Calculations on P replacing Se in Cd₃ZnS₂Se₂ (space group Cmm2) (1 in 8) with r2SCAN meta-GGA yield a length of lattice vector a of 8.244 Å, a unit-cell parameter b of 8.327 Å, a c-axis length of 5.885 Å, a mean dopant–neighbour distance over the 4 closest atoms of 2.455 Å and a change in average atomic volume of -0.790 %.
Calculations on a neutral Ba vacancy (9-fold site) in Ba2MgP2 (space group Cmc21) (30-atom cell) with optB86b-vdW (remark: doubtful: the moment doesn't fit the electron count, so bands are partly filled on this k-mesh) yield a total spin moment m_s of the cell of 1.164 Bohr magnetons and a largest atomic spin magnetic moment of 0.165 Bohr magnetons.